DFT results

With PET-OMat-S (machine-learned potential), we obtain for Sr2Cu2Al (space group R-3m) (-2.4% biaxial strain in the (0001) plane) an E(ε) − E(0) of 12.92 meV atom⁻¹ and a mean in-plane stress σ∥ (positive = tensile) of -2.858 GPa.
Calculations on Cs2 I5 Sc1 (space group P4/mmm, #123) (+1.5% [001] uniaxial strain, lateral dimensions fixed) with DFT (PBEsol) yield an E(ε) − E(0) of 1.034 meV atom⁻¹ and a uniaxial normal stress (compression negative) of 0.480 GPa.
Calculations on Al2 As3 In1 (space group Cmc21, #36) (-1.5% uniaxial deformation along [001]) with MACE-MPA-0 (machine-learned potential) yield an E(ε) − E(0) of 2.050 meV atom⁻¹ and a uniaxial normal stress (compression negative) of -1.723 GPa.
Calculations on Fe5Co3NiPd (space group Cm) (+1.5% uniaxial strain along [010]) with EAM (force field) yield an E(ε) − E(0) of 1.336 meV atom⁻¹ and a uniaxial normal stress (compression negative) of 2.448 GPa.
Calculations on Ce1 Ga1 (space group Cmcm, #63) (ε_biax = -1% in the (001) plane) with PET-OMat-S (machine-learned potential) yield an E(ε) − E(0) of 1.546 meV atom⁻¹ and a mean in-plane stress σ∥ (positive = tensile) of -0.978 GPa.
With DFT (LDA), we obtain for C2Cl4N3P (space group Cmcm) (+1.5% biaxial strain in the (010) plane, other dimensions held) an E(ε) − E(0) of 0.775 meV atom⁻¹ and a mean in-plane stress σ∥ (positive = tensile) of 0.432 GPa.
With PET-OMAD-S (machine-learned potential), we obtain for Cd1 Pb3 Sn1 Te5 (space group R3m, #160) (ε_biax = +1.6% in the (0001) plane) an E(ε) − E(0) of 2.396 meV atom⁻¹ and a mean in-plane stress σ∥ (positive = tensile) of 0.760 GPa.
With BKS (force field), we obtain for moganite (silicon(IV) oxide) (space group C2/c, #15) (applied [010]–[001] shear of +4.5%) (remark: doubtful) an E(ε) − E(0) of 1.872 meV atom⁻¹ and a shear stress of 1.103 GPa.